Task: estimate the r2SCAN+rVV10 result for (tert-butyl)phosphine adsorbed on clean germanium (100) surface with p(2×2) ordering of buckled dimers (1.28 nm² cell).
Answer: d_min(P_molecule–Ge_surface) 2.37 Å